We ran HSE06 on r2SCAN+rVV10 geometries on a free-standing (001) film of 6 cation layers cut from monoclinic (P21/c) Hf0.5Zr0.5O2 (Hf and Zr in alternate planes, with 1 HCl taken up on each face per 27 Å² cell) (remark: not checked against measurements; sensitive to the arrangement of H; the k-mesh can miss a band edge) and found that its ionisation energy on the higher-vacuum-level side is 8.36 eV, its IP (surface with the lower vacuum level) is 7.66 eV, its electron affinity (EA) at the higher-vacuum-level face is 3.38 eV, its electron affinity of the surface with the lower vacuum level is 2.68 eV and its calculated band gap (counting any surface states) is 4.99 eV.
When a freestanding HfO2 membrane with (-101) faces and 6 cation layers, derived from the monoclinic P21/c polymorph (bare surfaces) is calculated with HSE06 on r2SCAN+rVV10 geometries (remark: this method missed its lab check; the k-mesh can miss a band edge), the mean bulk-based ionization potential (IP) of the top and bottom surfaces is 7.49 eV.
We ran r2SCAN+rVV10 on a freestanding ZrO2 membrane with (111) faces and 5 cation layers, derived from the monoclinic P21/c polymorph (in-plane lattice: relaxed, reference area: as cut, surfaces: bare) (remark: the same calculation in HSE06 missed its lab check; the k-mesh can miss a band edge) and found that its mean bulk-based ionization potential (IP) of the top and bottom surfaces is 7.19 eV.